We ran DFT-PBEsol on randomly placed Zn atoms on Cu sites in cubic Cu (space group Fm-3m) (5.8 per 100 lattice sites) and found that its mass per unit volume is 9.26 g/cc and its ΔV/V0 vs. the defect-free crystal with equal site count (uncertainty ≥ 0.5 percentage points) is 1.4 %.